According to HSE, the hafnium interstitial in diamond cubic Si (Fd-3m) (charge 0, spin 1, about C3v symmetry, nucleus: Si with 4 Si at 2.33 to 2.48 Å and 1 Hf at 2.82 Å, 2.82 Å from the atom with the most spin, mean of 3 alike) (remark: the ground state is unsure; sensitive to the k-mesh; the isotropic part lacks core polarization) has an isotropic hyperfine constant a(²⁹Si) of 2.40 MHz and a ²⁹Si dipolar hyperfine coupling T (A∥ = a_iso + 2T) of -2.14 MHz.